[revPBE] NaCl-type YbSe: elastic stiffness coefficient c33 = 114 GPa, elastic stiffness coefficient c44 = 27.5 GPa, elastic stiffness coefficient c66 = 27.5 GPa
[PBE0] Ag7PbP3S12 (P21/c) (remark: it relaxed far from the starting structure): formation enthalpy = -0.32 eV/atom
[G0W0@HSE06] rhombohedral CsGeI3, after r2SCAN+rVV10 structural relaxation: computed direct gap Eg^dir = 1.52 eV [experiment: band gap 1.6 eV]
[r2SCAN meta-GGA] cubic SrF2: unit cell dimension a = 5.791 Å [experiment: a = 5.8 Å (fluorite type)]